Computed values

## PtTiNb2S8 (P3m1)
GFN1-xTB (tight binding) results
electronic density of states near the Fermi level (within about 0.4 eV): 0.911 states/eV per atom

## Ca3LaTi4O12 (Pm), hafnium substituting for titanium (site 2 of 2), 1 out of 8
SG4 results
electronic density of states near the Fermi level (within about 0.4 eV): 0.227 states/eV per atom

## PdSn4 (C2/m), Pb substituting for Sn (site 3 of 3), 1 in 24
DFT-HSE06 results
electronic density of states near the Fermi level (within about 0.4 eV): 0.397 states/eV per atom

## RhCoNiAl (I-4m2), neutral Ni vacancy, 32-atom cell
DFT-PBEsol results
electronic density of states near the Fermi level (within about 0.4 eV): 1.182 states/eV per atom
spin polarisation of the electronic states near the Fermi level: -42.65 %
maximum local spin moment: 1.281 μB

## SbTe5 (P2/m), neutral tellurium-on-antimony antisite defect, 48-atom supercell
DFT-HSE06 results
electronic density of states near the Fermi level (within about 0.4 eV): 0.314 states/eV per atom

## Sc4ZrZn (P4/mmm), silver substituting for zinc, 1 out of 4
DFT (LDA) results
electronic density of states near the Fermi level (within about 0.4 eV): 1.430 states/eV per atom

## Sc2Pt2In (P4/mbm)
HISS results
electronic density of states near the Fermi level (within about 0.4 eV): 0.449 states/eV per atom

## La5Rh2Au (Fmmm), neutral Rh vacancy (site 1 of 2), 32-atom cell
DFT-HSE06 results
electronic density of states near the Fermi level (within about 0.4 eV): 0.944 states/eV per atom